DFT results

Pd5CuIn4 [P4/mmm] | PET-OMat-S (machine-learned potential) | elastic constant C44 48.58 GPa | Poisson's ratio (Hill average) 0.387
Ga2TeS [R3m] | HSE06+D3 | theoretical band gap 1.44 eV